{"formula": "Co₂YP₂", "sg": "No. 139", "xc": "r2SCAN", "volumetric mass density [g cm⁻³]": 6.50, "cohesive energy (E_coh) [eV/atom]": 5.10, "density of states at the Fermi level [per eV per atom]": 0.396}
{"formula": "Mn₃CuGe₄O₁₂", "sg": "No. 71", "xc": "r2SCAN", "magnetization M [μ_B/atom]": 0.20}
{"formula": "In₂RaPo₄", "sg": "No. 125", "xc": "r2SCAN", "atomic volume [Å³/atom]": 42.8}
{"formula": "Cu₂K₄Sb₃Te₈", "sg": "No. 164", "xc": "r2SCAN", "magnetization M [μ_B/atom]": 0.00}
{"formula": "Li2Pt", "sg": "Fm-3m", "xc": "PBE", "volumetric mass density [g cm⁻³]": 6.61, "cohesive energy (E_coh) [eV/atom]": 3.15}
{"formula": "TiKCl₃", "sg": "No. 15", "xc": "r2SCAN+U+rVV10", "atomic volume [Å³/atom]": 25.4}
{"formula": "Al₈Pd₉Sr₂", "sg": "No. 166", "xc": "PBE", "volumetric mass density [g cm⁻³]": 6.79, "decomposition energy ΔEd (compound minus competing phases) [meV per atom]": 95, "cohesive energy (E_coh) [eV/atom]": 4.12, "density of states at the Fermi level [per eV per atom]": 0.40}
{"formula": "ReTl₂O₂F₄", "sg": "No. 12", "xc": "r2SCAN+rVV10", "heat of formation [eV/atom]": -2.01}
{"formula": "ZnFeCsAs₂", "sg": "No. 129", "xc": "r2SCAN", "magnetization M [μ_B/atom]": 0.00}
{"formula": "MnRb₃Br₅", "sg": "No. 140", "xc": "r2SCAN+U+rVV10", "remark": "the magnetic order is undecided", "site magnetic moment (max.) [μB]": 4.39, "magnetization [T]": 0.00, "energy of the lowest non-ferromagnetic order relative to the ferromagnetic state [meV per magnetic atom]": 0.0}
{"formula": "Sn₃Zn₅Ni₈", "sg": "No. 221", "xc": "r2SCAN", "magnetization M [μ_B/atom]": 0.00}
{"formula": "GaLu₃O₆", "sg": "No. 14", "xc": "r2SCAN", "magnetization M [μ_B/atom]": 0.00}